First-principles data

compound & symmetry & case & theory & result \\
\hline
Mo3Co2N & P4132 & neutral Mo vacancy, 24-atom cell & mTASK & density of states within about 0.4 eV of the Fermi level 0.707 states/eV per atom; spin polarisation near the Fermi level -34.90 %; net spin moment of the cell 14.97 μB; largest spin moment on one atom 2.030 μB \\
Ru$_{3}$RhAl$_{4}$ & P4/mmm & point defect Zn$_\text{Al}$ (next to 4 Rh and 4 Ru), 1 in 16 & HSE06 & density of states within about 0.4 eV of the Fermi level 0.475 states/eV per atom \\
Pt$_{9}$ZnIn$_{2}$ & P4/mmm & point defect Ga$_\text{In}$, 1 in 4 & HSE12s & density of states within about 0.4 eV of the Fermi level 0.551 states/eV per atom \\
Ni$_{2}$Cu$_{3}$Al$_{3}$ & P-62m & - & PBEsol & density of states within about 0.4 eV of the Fermi level 0.298 states/eV per atom \\